Calculated properties

Compound	Symmetry	System	lab value	Method	Remark	Result
Mn$_{3}$ZnN	Pm$\bar{3}$m	-	-	DFT-PBEsol	not the ground state; doubtful: it includes the strain energy of another functional's geometry	E$_{form}$ -0.24 eV/atom
Sc$_{2}$In$_{2}$AlN$_{5}$	R3m	biaxially strained by +2.4% in the (0001) plane	-	PET-OMat-S (machine-learned potential)	-	strain energy 17.21 meV/atom; average in-plane stress (σ$_{xx}$ + σ$_{yy}$)/2 (tensile > 0) 9.559 GPa
HgZn$_{7}$SeTe$_{7}$	Pm	-	-	PET-OMat-S (machine-learned potential)	-	E$_{form}$ -0.44 eV/atom
InAlSb$_{2}$	P3m1	(0001) plane strained biaxially by +1%, remaining dimensions unchanged	-	hybrid DFT (HSE06)	-	theoretical E$_{g}$ (direct) 0.919 eV
4H-SiC	-	-	formation enthalpy = -66.6 kJ/mol (4H)	DFT (LDA)	-	E$_{form}$ -0.28 eV/atom
NbTiO$_{4}$	P2$_{1}$/c	-	-	SCAN	-	theoretical bandgap energy 0.00 eV
Y$_{2}$Bi$_{2}$AsCl	P3m1	in the unit cell of Y$_{2}$Bi$_{2}$PCl	-	r2SCAN+D3(BJ)	-	average distance from each atom to its closest neighbor 2.946 angstrom; ⟨d⟩ from the As site to its 6 NNs 2.844 angstrom
K$_{2}$BiCPO$_{7}$	P2$_{1}$/m	[100] axis strained uniaxially by +1.5%	-	DFT-PBEsol	-	effective mass of electrons 1.10 m0